Compound; System; Theory; Remark; ¹⁷O quadrupole coupling constant (C_Q) [MHz]
a-InGaZnO4 (low density, 5.53 g/cc); O atom (bonded to 2 In, 1 Ga and 1 Zn at 1.81 to 2.37 Å), no defects, quench #8; r2SCAN with semicore states; "such values missed their lab check; a learned potential made the glass"; 2.64